- Mn3Rh2Pt (P-3m1), (10-10) surface, 3.7 Å film: vdW-DF2 E_vac − EF 4.32 eV
- SrSc4Zn5, (110)-oriented film, thickness ≈ 7 Å, indices referred to the ordered cell, Ba substituted for the outermost Sr: DFT-HSE06 E_vac − EF 3.38 eV
- TiMoSe4, two-dimensional structure: HSEsol E_vac − EF 6.06 eV
- CaPt2 (P63/mmc), (10-10) surface, 13.9 Å film: r²SCAN+SOC E_vac − EF 3.29 eV